| Compound | Space group | System | Functional | Volume [Å³/atom] |
|---|---|---|---|---|
| ordered InTe0.5Se0.5 | Fmmm | biaxial ε∥ = -2.25%, (010) plane | MACE-MPA-0 (machine-learned potential) | 31.2 |